We ran transition-state theory on rev-vdW-DF2//r2SCAN+rVV10 on the reaction WF5* + H2 → WHF4* + HF on TiN(111), with a full layer of O in the places of the next N, and H on one O in three, carrying the product of O-H* + WF6 → O-WF5* + HF (0.93 nm² cell, gas at 10 Pa) (remark: not checked against measurements) and found that its Arrhenius parameter Ea for the rate constant from the adsorbed state at 250 °C is 1.92 eV, its log10 of the rate constant from the adsorbed state in s⁻¹ at 250 °C is -8.7, its decadic logarithm of the reverse reaction rate constant, k in s⁻¹, at 250 °C is 6.0 and its log10 of the reactive sticking probability at 250 °C is -21.0.
When Mo(C6H6)2 adsorbed on clean Cu(111) (surface cell area 0.88 nm²) is calculated with rev-vdW-DF2//r2SCAN+rVV10 (remark: this method missed its lab check on desorption; a structure isn't fully relaxed), the ΔE_ads for the molecularly adsorbed state (negative = stable) is -0.92 eV.
When Mo(CO)6 adsorbed on a full inhibitor layer of aniline (bound by aniline → C6H6N* + ½ H2; 2.7 per nm²), less one molecule per cell, on clean W(110) (surface cell area 1.48 nm²) is calculated with rev-vdW-DF2//r2SCAN+rVV10 (remark: not checked against measurements), the ΔE_ads for the molecularly adsorbed state (negative = stable) is -0.47 eV.
When the reaction Ru(PhEt)(Et-chd) → Ru(PhEt)* + Et-chd (with further changes of bonds; Ru(PhEt)(Et-chd) = (1-ethyl-1,4-cyclohexadiene)(ethylbenzene)ruthenium) on α-cristobalite SiO2(101) slab terminated by single silanols at a coverage of 4.9 nm⁻² (surface cell area 1.63 nm²) is calculated with ωB97M-V//r2SCAN+rVV10 (remark: not checked against measurements; other bonds change too), the final-state energy with products adsorbed, relative to reactants at infinite separation is 0.22 eV, the reaction energy including product desorption, relative to the separated reactants is 0.56 eV and the desorption energy of the gaseous by-product is 0.34 eV.
When the reaction [C4H9S]* + MoCl5 → Cl* + [C4H9S]MoCl4 at a full inhibitor layer of butanethiol (bound by BuSH → C4H9S* + ½ H2; 6.5 per nm²) on bare NiAl(110) slab (surface cell area 0.92 nm²) is calculated with r2SCAN+rVV10 (remark: not checked against measurements; an inhibitor lifts off the surface, over an unknown barrier; from a constrained structure, not a true saddle; includes a rearrangement of the surface; the top is only an upper limit; the top may be a constrained point on the way into the layer), the TS energy relative to separated reactants is 1.10 eV.
When the reaction O-H* + CoCp2 → O-Co(C5H5)* + CpH (CoCp2 = bis(cyclopentadienyl)cobalt) on amorphous HfO2 film surface with an areal OH density of 6.7/nm² (10 Pa gas pressure, 1.19 nm² cell) is calculated with transition-state theory on r2SCAN+rVV10 (remark: this method missed its lab check on sticking probabilities; a spin crossing wasn't calculated; one patch of a glass that a learned potential made), the Arrhenius parameter Ea for the rate constant from the adsorbed state at 250 °C is 1.35 eV, the log10 of the frequency factor for reaction of the adsorbed molecule in s⁻¹ at 250 °C is 12.3, the log10 of the rate constant from the adsorbed state in s⁻¹ at 250 °C is -0.7, the decadic logarithm of the reverse reaction rate constant, k in s⁻¹, at 250 °C is 6.6 and the log10 of the reactive sticking probability at 250 °C is -8.7.
When the reaction Ge2H6 → GeH3* + GeH3* on bare Ge(100), with buckled dimers (p(2×2)) (1.28 nm² cell, gas at 10 Pa) is calculated with transition-state theory on HSE06-D3(BJ)//r2SCAN+rVV10 (remark: r2SCAN+rVV10 missed its lab check on sticking probabilities; a lower path may exist; an approximate top, which may be no true saddle), the Arrhenius parameter Ea for the rate constant from the adsorbed state at 250 °C is 0.53 eV, the log10 of the rate constant from the adsorbed state in s⁻¹ at 250 °C is 7.1, the decadic logarithm of the reverse reaction rate constant, k in s⁻¹, at 250 °C is -6.7 and the log10 of the reactive sticking probability at 250 °C is -2.0.
When the reaction [C6H6N]* + Hf(NMe2)4 → NMe2* + [C6H6N]Hf(NMe2)3* (Hf(NMe2)4 = tetrakis(dimethylamido)hafnium) at a full inhibitor layer of aniline (bound by aniline → C6H6N* + ½ H2; 3.9 per nm²), less one molecule per cell, on pristine cubic TaN(100), distorted (10 Pa gas pressure, 1.54 nm² cell) is calculated with transition-state theory on r2SCAN+rVV10 (remark: not checked against measurements; an upper limit; from a constrained structure, not a true saddle; its electronic state is in doubt; the final products' energy is unknown; the ideal slab's distortion is peculiar to this cell; the true top may be higher; with estimated vibrations), the log10 of the net rate per site in s⁻¹ at 150 °C, for this reaction in the absence of competing ones is -28.1, the log10 of the net rate per site in s⁻¹ at 250 °C, for this reaction in the absence of competing ones is -24.4 and the log10 of the net rate per site in s⁻¹ at 350 °C, for this reaction in the absence of competing ones is -21.9.
We ran transition-state theory on r2SCAN+rVV10 on the reaction HfCl4 → HfCl3* + Cl* at a full inhibitor layer of pyridine (bound by pyridine → C5H4N* + ½ H2; 4.2 per nm²) on clean Pt(111) (10 Pa gas pressure, 1.67 nm² cell) (remark: not checked against measurements; the inhibitors move aside, over an unknown barrier; with estimated vibrations) and found that its Arrhenius parameter Ea for the rate constant from the adsorbed state at 250 °C is 1.57 eV, its log10 of the frequency factor for reaction of the adsorbed molecule in s⁻¹ at 250 °C is 13.1, its log10 of the rate constant from the adsorbed state in s⁻¹ at 250 °C is -2.0, its decadic logarithm of the reverse reaction rate constant, k in s⁻¹, at 250 °C is 12.1 and its log10(forward TOF / s⁻¹) at 250 °C, without the back reaction is -9.9.
We ran r2SCAN+rVV10 on H2 adsorbed on Si(100)-(2×1), with one H on each dimer atom, carrying the product of Mo(PhEt)2 → Mo(PhEt)* + PhEt (with further changes of bonds) (surface cell area 1.18 nm²) (remark: not checked against measurements; the precursor's own reaction is doubtful) and found that its ΔE_ads for the molecularly adsorbed state (negative = stable) is -0.06 eV.
When the reaction Ru(EtCp)2 → Ru(EtCp)* + EtCp* (Ru(EtCp)2 = bis(ethylcyclopentadienyl)ruthenium) at a full inhibitor layer of aniline (bound by aniline → C6H6N* + H*; 2.7 per nm²), less one molecule per cell, on bare amorphous Al2O3 (1.11 nm² cell, gas at 10 Pa) is calculated with transition-state theory on rev-vdW-DF2//r2SCAN+rVV10 (remark: not checked against measurements; an unconfirmed saddle; crowded by its periodic images; one patch of a glass that a learned potential made; with estimated vibrations), the log10 of the rate constant from the adsorbed state in s⁻¹ at 250 °C is -25.8.
We ran transition-state theory on r2SCAN+rVV10 on the reaction RuO4 → RuO2* + O* + O* on bare TiC(100) slab (10 Pa gas pressure, 1.21 nm² cell) (remark: this method missed its lab check on sticking probabilities; a structure isn't fully relaxed; the path was followed in a higher electronic state) and found that its log10 of the frequency factor for reaction of the adsorbed molecule in s⁻¹ at 250 °C is 13.4 and its log10 of the rate constant from the adsorbed state in s⁻¹ at 250 °C is 3.1.
We ran optB88-vdW//r2SCAN+rVV10 on the reaction O-[C3H9Si]* + MoO2Cl2 → O-MoOCl2(O[C3H9Si])* at a full inhibitor layer of (dimethylamino)trimethylsilane (bound by SiMe3(NMe2) + H* → SiC3H9* + C2H7N; 2.3 per nm²), less one molecule per cell, on hydroxylated rutile SnO2(110), with 4.7 terminal OH and 4.7 bridging OH per nm² (1.29 nm² cell) (remark: not checked against measurements; sensitive to the slab's thickness) and found that its final-state energy with products adsorbed, relative to reactants at infinite separation is -0.71 eV.
We ran transition-state theory on optB88-vdW//r2SCAN+rVV10 on the reaction Ru(tmm)(CO)3 → C7H5O3Ru* + H* (by C-H scission; Ru(tmm)(CO)3 = tricarbonyl(trimethylenemethane)ruthenium) at a full inhibitor layer of (tert-butyl)(dimethylamino)dimethylsilane (bound by SiMe2(tBu)(NMe2) → SiC8H20N* + ½ H2; 1.9 per nm²) on clean Ru(0001) (10 Pa gas pressure, 1.57 nm² cell) (remark: not checked against measurements; an unconfirmed saddle; assumes that the H is carried off; the inhibitors move aside, over an unknown barrier; with estimated vibrations) and found that its log10 of the net rate per site in s⁻¹ at 150 °C, for this reaction in the absence of competing ones is -12.5, its log10 of the net rate per site in s⁻¹ at 250 °C, for this reaction in the absence of competing ones is -10.4 and its log10 of the net rate per site in s⁻¹ at 350 °C, for this reaction in the absence of competing ones is -8.9.
When the reaction C2H5O* + H2 → EtOH + H* at a full inhibitor layer of ethanol (bound by EtOH + OH* → C2H5O* + H2O; 3.4 per nm²) on amorphous MoO3 with 4.1 OH/nm² (model of the native oxide on Mo) (10 Pa gas pressure, 1.46 nm² cell) is calculated with transition-state theory on HSE06-D3(BJ)//r2SCAN+rVV10 (remark: r2SCAN+rVV10 missed its lab check on layers' densities and losses; one patch of a glass that a learned potential made), the Arrhenius parameter Ea for the rate constant from the adsorbed state at 250 °C is 1.65 eV, the log10 of the rate constant from the adsorbed state in s⁻¹ at 250 °C is -4.9, the decadic logarithm of the reverse reaction rate constant, k in s⁻¹, at 250 °C is 12.6 and the log10 of the reactive sticking probability at 250 °C is -18.3.
We ran r2SCAN+rVV10 on the reaction RuO3(OH)* + H2 → (RuO3(OH)·H2)* (with its H-H bond parted) on disordered RuO2 layer on Ru(0001), with 3.8 OH per nm² (a model of ruthenium's native oxide), carrying the product of O-H* + RuO4 → O-RuO3(OH)* (surface cell area 1.57 nm²) (remark: not checked against measurements; one patch of a glass that a learned potential made; the reference surface relaxed to a lower form; the surface rearranged as it relaxed) and found that its activation barrier from the adsorbed state is 0.99 eV, its TS energy relative to separated reactants is 0.85 eV and its final-state energy with products adsorbed, relative to reactants at infinite separation is -2.09 eV.